When LaPd4Al8 [I4/mmm, No. 139] is calculated with r2SCAN meta-GGA, the Im ε_inter at ħω = 0.5 eV is 57, the Im ε_inter at ħω = 0.75 eV is 33, the Im ε_inter at ħω = 1 eV is 31, the Im ε_inter at ħω = 1.25 eV is 29, the Im ε_inter at ħω = 1.5 eV is 26 and the Im ε_inter at ħω = 2 eV is 20. When ordered K0.8Na0.2Cl [R-3m, No. 166] is calculated with r²SCAN+rVV10, the atomic volume is 28 A^3/atom. When CaMgGa3 [Cmcm] is calculated with r2SCAN meta-GGA, the 450 nm reflectance is 49 %, the 550 nm reflectance is 49 %, the 633 nm reflectance is 54 % and the 650 nm reflectance is 53 %. When Ag2FeTeO6 [P2_1/c, No. 14] is calculated with r²SCAN+U, the average Ag Bader charge is 0.88 e, the average Fe Bader charge is 2.00 e, the average Te Bader charge is 3.43 e and the average O Bader charge is -1.20 e. When Li2PbCl4 [I-42d, No. 122] is calculated with r2SCAN meta-GGA, the atomic volume is 23 A^3/atom. We ran r2SCAN meta-GGA on NiRh14Al [P4/mmm, No. 123] and found that its density of states at the Fermi level is 1.11 per eV per atom. When GdCoH6 [R-3m, No. 166] is calculated with r2SCAN meta-GGA, the CBM effective mass is 0.75 m₀. We ran r2SCAN meta-GGA on BiPd2O4 [I4_1/a, No. 88] and found that its λ_dip (reflectance) is 540 nm and its reflectivity at the dip is 23 %.